{"compound": "a-Al₂O₃ functionalized with OH at 7.2 groups/nm²", "system": "surface O atom (bonded to 2 Al; accepting an H bond from N; 1.9 Å below the adsorbate-free surface's top heavy atom) beside reacted Ta(NMe2)5 (turned into C10H31N5Ta (with H from the slab, on O)), coverage 0.45 per nm²", "method": "r²SCAN+rVV10", "remark": "one small patch, and a learned potential made the glass; the surface is metastable, as it has a lower form; other products may be lower", "O-Al bond length (min) [Å]": 1.73, "largest bond length d(O–Al) [Å]": 1.75, "r(H···A) as hydrogen-bond acceptor from N–H [Å]": 1.89}
{"compound": "SrTiO₃ glass", "system": "reaction Ti-O + H2O → Ti-OH + H-O of one molecule with one Ti-O bond, at one 1.78 Å bond picked as typical, with the attacked Ti bonded to 4 O, and the leaving O to 1 Ti and 3 Sr at angles of 99°, 108° and 133° to the bond", "method": "PBE0-D3(BJ) on r²SCAN+rVV10 geometries", "remark": "barely checked against measurements; a learned potential made the glass; other bonds change too; probably about 0.2 eV too low, to judge by coupled cluster on molecules; the search is unsure in glasses with a metal; includes the molecule's move from another atom, where it may react more easily; the attacked bond doesn't fully break", "activation barrier ΔE‡ referenced to the molecule's most stable precursor state at the bond [eV]": 1.19}
{"compound": "pristine (010) facet of β-phase Ga₂O₃", "system": "surface Ga atom (bonded to 3 O, and to N of the adsorbate; 0.1 Å above the adsorbate-free surface's top heavy atom) beside the adsorbed product of the step SiMe3(NMe2) → SiMe3* + NMe2*, coverage 0.73 per nm²", "method": "PBEsol ΔSCF on r²SCAN+rVV10 geometries", "remark": "its lab check passed, but had no case like this; the surface is metastable, as it has a lower form; the product may have lower forms", "Ga 2p3/2 binding energy shift relative to the substrate peak [eV]": 0.57}
{"compound": "gaseous Mo(CO)5(PMe3)", "system": "name: pentacarbonyl(trimethylphosphine)molybdenum", "method": "ωB97M-V//ωB97X-D3(BJ)", "remark": "not checked against measurements; far from the other functionals", "adiabatic ionization energy (AIE) [eV]": 7.12}
{"compound": "isolated system of one neutral palladium atom and one neutral mercury atom", "system": "lowest electronic state found, head-on collision, by centre-of-mass energy", "method": "scalar-relativistic PBE0", "remark": "not checked against measurements", "internuclear separation at closest approach for E = 1 eV [Å]": 2.117, "internuclear separation at closest approach for E = 3 eV [Å]": 1.983, "internuclear separation at closest approach for E = 10 eV [Å]": 1.771, "internuclear separation at closest approach for E = 30 eV [Å]": 1.537, "internuclear separation at closest approach for E = 100 eV [Å]": 1.255, "internuclear separation at closest approach for E = 300 eV [Å]": 0.998}
{"compound": "(2×1)-reconstructed Si(100) surface with each dimer atom capped by a single H", "system": "band of the bend of CH bonded to two C and Ru (the 5th highest in wavenumber of 6 such; 2 modes per cell) at the reacting site after the step Si-H* + RuCp2 → Si-Ru(C5H5)* + CpH, 1.2 nm² cell", "method": "r²SCAN+rVV10", "remark": "the product may have lower forms", "lowest harmonic frequency in the band [cm⁻¹]": 911, "max. harmonic freq. in the band [cm⁻¹]": 923}
{"compound": "aluminium (Al)", "space_group": "Fm-3m, cubic", "system": "Ru on one Al site paired with F displaced from the center of a second, vacant Al site, 108-site supercell, 4.46 Å apart, on lattice sites 4.88 Å apart, sharing 1 host neighbour, F beside 3 Al", "method": "DFT-r2SCAN", "relaxation volume difference ΔΩ_rel (pair minus sum of isolated defects) [Å³]": 1.7, "maximum displacement d_max of the host atoms [Å]": 0.21, "Bader charge on Ru [e]": -3.22, "shortest Ru-Al interatomic distance [Å]": 2.69, "off-center displacement of Ru [Å]": 0.10, "Bader charge on F [e]": -1.05}
{"compound": "(2×1) phase of Cl-covered Ge(001)", "system": "neutral As atom on Ge's site, 1.28 nm² cell", "method": "r²SCAN+rVV10", "remark": "this method missed its lab check", "ΔE(9→top), negative when favorable [eV]": 0.35, "E_seg(9→2), negative = favourable [eV]": -0.22, "energy of the atom in the third layer between the dimer rows relative to the ninth layer [eV]": 0.00, "E_seg, 9th → 3rd layer, under a dimer row (negative if favorable) [eV]": -0.15, "segregation energy from the ninth to the fourth atomic layer (between the dimer rows), negative if favourable [eV]": -0.04, "layer-9-to-layer-4 segregation energy, beneath-dimer-row position, negative values favour segregation [eV]": -0.09}
{"compound": "wolfram (W)", "space_group": "Im-3m, cubic", "system": "in compression along [100], other stresses relaxed", "method": "DFT-r2SCAN", "minimum Christoffel stiffness over all directions and polarizations (10% strain in compression) [GPa]": 39.8}
{"compound": "AlN", "space_group": "P63mc", "system": "cleavage through a sheet of Sc on Al sites in the (10-10) plane, wurtzite structure, 1.62 Sc per nm² or 1 per 4 primitive cells of the plane, neutral cell, cut between atomic planes 1.79 Å apart, with Al and N outermost on both sides", "method": "DFT-r2SCAN", "remark": "not checked against measurements; may depend on the slab's thickness", "change in relaxed work of separation per Sc atom (bulk-to-surface segregation energy, negative if embrittling) [eV]": -1.04, "relative change in relaxed work of separation with respect to the pure crystal [%]": -5.6, "ideal work of separation to form two relaxed surfaces [J/m²]": 4.57}
{"compound": "gaseous [NiI2]2", "method": "r²SCAN-D4//PBE0-D3(BJ)", "remark": "a ground state's spin is unsure", "energy of the quintet relative to the singlet [kJ/mol]": 9.5}
{"compound": "gas-phase reaction TiCl3(acac) → TiCl3 + acac", "system": "acac: acetylacetonato", "method": "PBE0-D3(BJ)", "minimum Ti-O distance to the leaving ligand in the reactant [Å]": 1.911, "longest Ti-O bond length to the leaving ligand in the reactant [Å]": 2.011, "total Wiberg-Mayer bond order to the leaving ligand": 1.12, "sum of Bader atomic charges over the leaving ligand in the reactant [e]": -0.54, "electronic bond dissociation energy without fragment relaxation [kJ mol⁻¹]": 488}
{"compound": "the gas-phase dissociative electron attachment e⁻ + CF3OCF3 → CF3O + CF3⁻", "system": "parent molecule: bis(trifluoromethyl) ether", "method": "ωB97M-V//ωB97X-D3(BJ)", "remark": "not checked against measurements", "thermochemical onset at 0 K [eV]": 2.74}
{"compound": "low-density non-crystalline InGaZnO₄ (mass density 5.24 g/cm³)", "system": "H atom (neighbours In at 1.84 Å (which has 4 O), In at 1.87 Å (4 O); nearest O at 2.40 and 2.58 Å) at interstitial H (charge -1; as H on metal; nearest metals In at 1.8 Å, In at 1.9 Å, Zn at 2.8 Å, Zn at 3.0 Å and Zn at 3.3 Å)", "method": "LAK on r²SCAN geometries", "remark": "such values missed their lab check, which had only other elements; a learned potential made the glass; usually not the lowest form at this charge; includes a lasting rearrangement of the glass", "²H QCC (C_Q) [MHz]": 0.059, "EFG asymmetry parameter η": 0.44}
{"compound": "isolated system of one neutral chlorine atom and one neutral krypton atom", "system": "lowest electronic state found, relative to the separate atoms", "method": "scalar-relativistic MP2", "remark": "not checked against measurements", "two-body interaction energy at 0.9 Å separation [eV]": 186.2, "two-body interaction energy at 1 Å separation [eV]": 125.5, "two-body interaction energy at 1.1 Å separation [eV]": 83.38, "two-body interaction energy at 1.2 Å separation [eV]": 55.46, "two-body interaction energy at 1.3 Å separation [eV]": 37.36, "two-body interaction energy at 1.4 Å separation [eV]": 25.77}
{"compound": "reaction Ru(Cp)* → Ru(cyclo[CCHCHCHCH])* + H* on Ru(0001)", "method": "harmonic transition-state theory on r²SCAN+rVV10//rev-vdW-DF2", "remark": "the same calculation in rev-vdW-DF2 missed its lab check on barriers", "decadic logarithm of the forward rate coefficient in s⁻¹ at 200 °C": 3.0, "decadic logarithm of the forward rate coefficient in s⁻¹ at 300 °C": 4.5, "decadic logarithm of the forward rate coefficient in s⁻¹ at 400 °C": 5.6, "common logarithm of the rate constant of the back reaction in s⁻¹ per site, at 300 °C and unit coverages": 2.1}